Simulation summary

Crystal & Case & Theory & Remark & log10 of net reaction events per site per second at 150 °C, disregarding competing reactions & log10 of net reaction events per site per second at 250 °C, disregarding competing reactions & log10 of net reaction events per site per second at 350 °C, disregarding competing reactions \\
\hline
clean (110) surface of tungsten & reaction [C5H7O2]* + HfCl4 → Cl* + [C5H7O2]HfCl3* at a full inhibitor layer of acetylacetone (enol) (bound by Hacac → C5H7O2* + ½ H2; 2.7 per nm²), A = 1.48 nm², P = 10 Pa & transition-state theory on rev-vdW-DF2//r2SCAN+rVV10 & not checked against measurements; a higher saddle may lie on the way; an unconfirmed saddle; the product can fall back, so it assumes a further step that takes 1 s; with estimated vibrations & -15.9 & -15.5 & -15.2 \\